First-principles data

1. silicon dangling bond with two Si neighbors and one O neighbor, near the interface between Si(001) and HfO<sub>2</sub>, 0.4 Å into the Si from interface 1, the upper (001) face of Si against HfO2, total charge 0, reaction: Si-H + HF → Si-F + H2: HSE06 + transition-state theory with a kT/h prefactor (remark: one path at one site in one model; not checked against measurements) log10(k<sub>forward</sub> [s⁻¹]), ZPE included, at 125 °C 4.4, log10(k<sub>forward</sub> [s⁻¹]), ZPE included, at 400 °C 8.1, decadic logarithm of the ZPVE-corrected rate constant of the reverse reaction in s⁻¹ at 125 °C -9.7, decadic logarithm of the ZPVE-corrected rate constant of the reverse reaction in s⁻¹ at 400 °C -0.2
2. O-vacancy center near the dielectric/semiconductor interface of HfO<sub>2</sub>/SiO<sub>2</sub>/s-Si<sub>0.75</sub>Ge<sub>0.25</sub>(001) (strained to Si), 1.2 Å into the amorphous SiO2 from interface 1, the upper (001) face of Si0.75Ge0.25 against SiO2, total charge 0, reaction: Si-Si + H2O → Si-OH + H-Si: RPBE + transition-state theory with a kT/h prefactor (remark: one path at one site in one model; may include a change elsewhere in the stack; not checked against measurements) log10(k<sub>forward</sub> [s⁻¹]), ZPE included, at 125 °C 0.3, log10(k<sub>forward</sub> [s⁻¹]), ZPE included, at 400 °C 5.7, decadic logarithm of the ZPVE-corrected rate constant of the reverse reaction in s⁻¹ at 125 °C -16.1, decadic logarithm of the ZPVE-corrected rate constant of the reverse reaction in s⁻¹ at 400 °C -4.0